[r2SCAN] SiC [P63mc, #186], Li_i at the C-terminated core of the 90° Shockley partial of a basal-plane dislocation, 4H polytype, Burgers vector 1/3⟨1-100⟩, line along ⟨11-20⟩, glide plane (0001), core structure: glide set, with the single-period reconstruction, one defect per 12.3 Å of line (remark: this method missed its lab check in Si; the clean core has a lower form, which was corrected for): segregation energy to the dislocation with EF at VBM + 0.51 eV, sign chosen so that positive means attraction = 0.85 eV, segregation energy to the dislocation with EF at VBM + 2.07 eV, sign chosen so that positive means attraction = 1.75 eV
[HSE06 on r2SCAN geometries] GaP [F-43m, #216], interstitial nickel at the 90° Shockley partial with an gallium core, Burgers vector 1/6⟨112⟩, line along ⟨110⟩, glide plane (111), core structure: glide set, with the double-period reconstruction, one defect per 15.4 Å of line (remark: the same calculation in r2SCAN missed its lab check in Si): segregation energy to the dislocation for charge state 0, sign chosen so that positive means attraction = 0.53 eV
[r2SCAN] GaN [P63mc, #186], O interstitial at the a+c mixed threading dislocation core, 1/3⟨11-23⟩ dislocation on (1-100), line parallel to [0001], energetically preferred core among those found, defect–defect distance along the line 10.4 Å (remark: this method missed its lab check in Si; the core shifts or is rebuilt, so it depends on the defects' spacing; may not be converged with the cell's size; the clean core glided as it trapped holes): segregation energy to the dislocation with EF at VBM + 0.5 eV, sign chosen so that positive means attraction = 3.95 eV, segregation energy to the dislocation with EF at VBM + 1.99 eV, sign chosen so that positive means attraction = 4.59 eV
[r2SCAN] GaAs [F-43m, #216], Ge substituting for Ga at an undissociated screw dislocation, Burgers vector 1/2⟨110⟩, line along ⟨110⟩, core structure: glide set, reconstructed with a double period, one defect per 16.0 Å of line (remark: this method missed its lab check in Si): segregation energy to the dislocation with EF at VBM + 0.14 eV, sign chosen so that positive means attraction = 0.40 eV, segregation energy to the dislocation with EF at VBM + 0.79 eV, sign chosen so that positive means attraction = 0.85 eV
[r2SCAN] Si [Fd-3m, #227], N_Si at a 60-degree perfect dislocation, Burgers vector 1/2⟨110⟩, line along ⟨110⟩, glide plane (111), core structure: glide set, with a 5/7 ring and its core atoms paired along the line, one defect per 15.4 Å of line (remark: this method missed its lab check): segregation energy to the dislocation for charge state +1, sign chosen so that positive means attraction = 2.02 eV
[HSE06 on r2SCAN geometries] GaSb [F-43m], Ge on Sb's site at the Ga core of the 90° Shockley partial, Burgers vector 1/6⟨112⟩, line along ⟨110⟩, glide plane (111), core structure: glide set, with the double-period reconstruction, one defect per 17.3 Å of line (remark: the same calculation in r2SCAN missed its lab check in Si; includes the potential of a charged line, which depends on the cell; an electronic state is unsure): segregation energy to the dislocation with EF at VBM + 0.1 eV, sign chosen so that positive means attraction = -0.18 eV, segregation energy to the dislocation with EF at VBM + 0.68 eV, sign chosen so that positive means attraction = -0.18 eV
[r2SCAN] InP [F-43m, #216], Ge_P substitutional defect at a 90° Shockley partial with In core, Burgers vector 1/6⟨112⟩, line along ⟨110⟩, glide plane (111), core structure: glide set, with the double-period reconstruction, one defect per 16.7 Å of line (remark: this method missed its lab check in Si): segregation energy to the dislocation for charge state 0, sign chosen so that positive means attraction = 0.88 eV
[PBEsol] Pt [Fm-3m, #225], substitutional Bi (Pt site) at the 1/2⟨110⟩ dislocation of 60° character, b = 1/2⟨110⟩, line direction ⟨110⟩, slip plane (111), defect spacing of 8.3 Å along the line (remark: the same calculation in r2SCAN missed its lab check in other metals): Eb to the dislocation, positive if attractive = 1.11 eV
[r2SCAN on RPBE geometries] Ni [Fm-3m, #225], Rh solute substituting for Ni at the edge dislocation with Burgers vector 1/2⟨110⟩, b = 1/2⟨110⟩, line direction ⟨112⟩, slip plane (111), defect spacing of 8.7 Å along the line (remark: this method missed its lab check): Eb to the dislocation, positive if attractive = 0.27 eV
[dielectric-dependent r2SCAN hybrid on r2SCAN geometries] C [Fd-3m, #227], substitutional Co on the C site at the Lomer dislocation core, Burgers vector 1/2⟨110⟩, line along ⟨110⟩, glide plane (001), core structure: 5/7 ring, one defect per 10.1 Å of line (remark: the same calculation in r2SCAN missed its lab check in Si; the crystal between the cell's cores is strongly sheared): defect–dislocation binding energy at midgap EF, q = -1 at the core and q = 0 in the bulk, positive for attraction = 5.48 eV
[dielectric-dependent r2SCAN hybrid on r2SCAN geometries] BAs [F-43m, #216], Fe_B substitutional defect at a 30° Shockley partial with As core, Burgers vector 1/6⟨112⟩, line along ⟨110⟩, glide plane (111), core structure: glide set, with its core atoms paired along the line, one defect per 13.5 Å of line (remark: the same calculation in r2SCAN missed its lab check in Si; the core shifts or is rebuilt, so it depends on the defects' spacing; includes the potential of a charged line, which depends on the cell): defect–dislocation binding energy at midgap EF, q = -2 at the core and q = -1 in the bulk, positive for attraction = 1.54 eV
[dielectric-dependent r2SCAN hybrid on r2SCAN geometries] AlN [P63mc, #186], Sc substituting for Al at a mixed (a+c) threading dislocation, 1/3⟨11-23⟩ dislocation on (1-100), line parallel to [0001], energetically preferred core among those found, defect–defect distance along the line 10.0 Å (remark: the same calculation in r2SCAN missed its lab check in Si; may not be converged with the cell's size): segregation energy to the dislocation for charge state 0, sign chosen so that positive means attraction = 1.56 eV
[RPBE on PBEsol geometries] Ta [Im-3m, #229], Ge solute substituting for Ta at the 71° mixed dislocation with Burgers vector 1/2⟨111⟩, b = 1/2⟨111⟩, line direction ⟨111⟩, slip plane (110), defect spacing of 8.5 Å along the line (remark: the same calculation in r2SCAN missed its lab check): Eb to the dislocation, positive if attractive = 0.91 eV